DFT results

Calculations on SnSi13 (R3) (on the lattice of GeSi13) with r2SCAN yield a Hill shear modulus of 65.21 GPa, a VRH-averaged elastic modulus E of 162.0 GPa, a second-order elastic constant C11 of 199.5 GPa, a second-order elastic constant C12 of 61.81 GPa and a second-order elastic constant C13 of 52.47 GPa.